At the rev-vdW-DF2//r2SCAN+rVV10 level, the reaction Hf(Me2amd)2* + 2 F* → Hf vacancy + HfF2(Me2amd)2(g) (Me2amd = N,N'-dimethylacetamidinate) at a top Hf atom (originally bonded to 6 F; already out on the surface, 6.3 Å from its lattice site) on fluorinated monoclinic HfO2(-111), with 18.3 F per nm² (in a rebuilt form of the surface, 1.31 nm² cell) (remark: not checked against measurements; includes a rearrangement of the surface; the surface has many rebuilt forms, and lower ones may exist; the surface is metastable, as it has a lower form) shows an energy cost of releasing the etch product from the surface into the gas phase of 3.18 eV.

At the r2SCAN+rVV10 level, the reaction La(OH)2* + Cl* → La vacancy + LaCl(OH)2(g) at a top La atom (originally bonded to 8 Cl) on LaCl3 surface with (10-10) orientation (A = 1.96 nm² per surface cell) (remark: not checked against measurements) shows an energy cost of releasing the etch product from the surface into the gas phase of 5.53 eV.

At the rev-vdW-DF2//r2SCAN+rVV10 level, the reaction Al(CH3COO)* + 2 F* → Al vacancy + AlF2(CH3COO)(g) at a top Al atom (originally bonded to 5 F) on α-AlF3(01-12) at its fivefold-coordinated site (A = 1.92 nm² per surface cell) (remark: not checked against measurements) shows an energy cost of releasing the etch product from the surface into the gas phase of 5.47 eV.

According to r2SCAN+rVV10, the reaction NiH2* → Ni vacancy + NiH2(g) at a top Ni atom (originally bonded to 5 F) on NiF2 surface with (110) orientation (A = 1.20 nm² per surface cell) (remark: not checked against measurements; another spin state is close in energy) has an energy cost of releasing the etch product from the surface into the gas phase of 5.10 eV.

According to rev-vdW-DF2//r2SCAN+rVV10, the reaction Sn(OH)2* + 2 F* → Sn vacancy + SnF2(OH)2(g) at a top Sn atom (originally bonded to 6 F) on SnF4 surface with (001) orientation (A = 1.65 nm² per surface cell) (remark: not checked against measurements) has an energy cost of releasing the etch product from the surface into the gas phase of 3.87 eV.

At the rev-vdW-DF2//r2SCAN+rVV10 level, the reaction Zr(HCOO)4* → Zr(HCOO)4(g) at the added Zr atom (originally bonded to 6 F) on β-ZrF4(100) with one added ZrF4 unit (A = 1.54 nm² per surface cell) (remark: not checked against measurements) shows an energy cost of releasing the etch product from the surface into the gas phase of 2.93 eV.

According to RPBE//r2SCAN+rVV10, the reaction CuCl(NH3)* + H* (on O) → Cu vacancy holding 1 H + CuCl(NH3)(g) at a top Cu atom (originally bonded to 1 O) on clean Cu2O(111) surface (A = 1.24 nm² per surface cell) (remark: not checked against measurements; a state may be metastable; its electronic state is in doubt) has an energy cost of releasing the etch product from the surface into the gas phase of 1.31 eV.

According to r2SCAN+rVV10, the reaction Pb(Me2amd)* + F* → Pb vacancy + PbF(Me2amd)(g) (Me2amd = N,N'-dimethylacetamidinate) at a top Pb atom (originally bonded to 7 F) on PbF2(111) in the β phase (A = 1.35 nm² per surface cell) (remark: not checked against measurements; may include a rearrangement of the surface; the vacancy's form may be peculiar to r2SCAN+rVV10) has an energy cost of releasing the etch product from the surface into the gas phase of 2.21 eV.

At the ωB97M-V//r2SCAN+rVV10 level, the reaction Sc(OiPr)2* + F* → Sc vacancy + ScF(OiPr)2(g) at a top Sc atom (originally bonded to 5 F) on 5-coordinated surface site of ScF3 (100) (A = 1.62 nm² per surface cell) (remark: not checked against measurements; a state may be metastable; includes a rearrangement of the surface; the vacancy's form may be peculiar to r2SCAN+rVV10) shows an energy cost of releasing the etch product from the surface into the gas phase of 5.81 eV.

According to HSE06-D3(BJ)//r2SCAN+rVV10, the reaction Al(SCH3)3* → Al vacancy + Al(SCH3)3(g) at a top Al atom (originally bonded to 3 O and 3 F) on fluorinated α-Al2O3(0001) with 15.3 F/nm² (A = 1.37 nm² per surface cell) (remark: not checked against measurements) has an energy cost of releasing the etch product from the surface into the gas phase of 1.66 eV.

At the r2SCAN+rVV10 level, the reaction Zn(dmae)* + F* → Zn vacancy + ZnF(dmae)(g) (dmae = 2-dimethylaminoethoxide) at a top Zn atom (originally bonded to 5 F) on ZnF2 surface with (110) orientation (A = 1.65 nm² per surface cell) (remark: not checked against measurements) shows an energy cost of releasing the etch product from the surface into the gas phase of 4.89 eV.

At the HSE06-D3(BJ)//r2SCAN+rVV10 level, the reaction Mn(OCH3)2* → Mn vacancy + Mn(OCH3)2(g) at a top Mn atom (originally bonded to 5 Cl) on MnCl2(10-14) (1.58 nm² cell) (remark: not checked against measurements) shows an energy cost of releasing the etch product from the surface into the gas phase of 3.75 eV.

According to RPBE//r2SCAN+rVV10, the reaction ZrI4* → Zr vacancy + ZrI4(g) at a top Zr atom (originally bonded to 6 F) on amorphous-phase ZrF4 (A = 1.39 nm² per surface cell) (remark: not checked against measurements; one site of one small amorphous model) has an energy cost of releasing the etch product from the surface into the gas phase of 0.09 eV.

At the ωB97M-V//r2SCAN+rVV10 level, the reaction Cu(HCOO)* → Cu vacancy + Cu(HCOO)(g) at a top Cu atom (originally bonded to 3 Cl) on CuCl surface with (110) orientation (A = 1.60 nm² per surface cell) (remark: not checked against measurements; the whole slab distorted, so it may not be the real surface) shows an energy cost of releasing the etch product from the surface into the gas phase of 2.39 eV.

According to rev-vdW-DF2//r2SCAN+rVV10, the reaction Ni(NMe2)* + Cl* → NiCl(NMe2)(g) at the added Ni atom (originally bonded to 4 Cl) on NiCl2(10-14) with one added NiCl2 unit (1.44 nm² cell) (remark: not checked against measurements; its electronic state is in doubt) has an energy cost of releasing the etch product from the surface into the gas phase of 1.48 eV.

According to ωB97M-V//r2SCAN+rVV10, the reaction Ga(CO)2* + 3 F* → Ga vacancy + GaF3(CO)2(g) at a top Ga atom (originally bonded to 5 F) on 5-coordinated surface site of GaF3 (01-12) (A = 2.01 nm² per surface cell) (remark: not checked against measurements; a state may be metastable) has an energy cost of releasing the etch product from the surface into the gas phase of 2.93 eV.